Simulation summary

At the VASP (PBEsol with hybrid band edges) level, GaSe, doped with 10^16.5 cm⁻³ Cd, grown at 530 °C with anion share 1 shows a base-10 logarithm of the hole concentration per cm³ of 16.04, an acceptor level E_A of 0.177 eV, a log₁₀ of the charge carried by compensating defects in e per cm³ of 15.33 and a thermodynamic supersaturation of 0.133 eV.